First-principles data

| formula | space group | system | method | remark | result |
|---|---|---|---|---|---|
| CrGe | P6/mmm, no. 191 | (10-10) face, 14.3 Å thick film | LDA | - | work function 4.71 eV |
| Nb3B4 | C2/m, no. 12 | niobium-site silver (Ag_Nb) (12-fold site), 1 out of 15 | r²SCAN | - | substitutional energy 5.03 eV |
| Ge13C | I-4m2, no. 119 | neutral germanium vacancy defect (Vac_Ge) (site 2 of 7), simulation box of 28 atoms | GFN1-xTB (tight binding) | - | N(E) within ~0.4 eV of E_F 0.243 states/eV per atom |
| WCo | R-3m, no. 166 | (11-20) face, 4.0 Å thick film | PBEsol | - | work function 4.16 eV |
| Ba2CuP2O8 | C2/m | (001) surface, 13.2 Å film | PBEsol | not the ground state | net magnetic moment μ 0.08 μB/atom |
| high-pressure delta-V2O5 | - | vanadium-site platinum (Pt_V), 25% Pt substitution | HSE06 | - | computed energy gap between occupied and unoccupied states 1.092 eV; net magnetic moment of the simulation cell (spin only) 1 μ_B; largest local spin magnetic moment μ_spin 0.556 μ_B |
| Mg3Zn4Se7 | R3m, no. 160 | selenium-site bismuth (Bi_Se) (site 7 of 7), 1 out of 21 | PBEsol | - | computed energy gap between occupied and unoccupied states 0.000 eV |
| TiCuAl | P-6m2, no. 187 | (11-20) face, 4.2 Å thick film | HSE06 | - | N(E) within ~0.2 eV of E_F 0.714 states/eV per atom |